Calculated properties

A Cl atom (bonded to Zr, and to Ti of the surface; one of 3 alike) of intact adsorbed ZrCl4 on bare anatase TiO2(101) (coverage 0.86 per nm²) was studied in r²SCAN+rVV10, where its r(Cl-Zr) equals 2.58 Å, its bond length between adsorbate Cl and surface Ti equals 2.48 Å and its vertical position with respect to the top non-H surface atom prior to adsorption equals 1.6 Å.
A Cl atom (bonded to Zr; one of 2 alike) of intact adsorbed ZrCl4 on β-Si3N4(10-10) with 4.5 NH2 and 4.5 NH per nm² (coverage 0.76 per nm²) was studied in r²SCAN+rVV10, where its r(Cl-Zr) equals 2.38 Å and its vertical position with respect to the top non-H surface atom prior to adsorption equals 3.6 Å.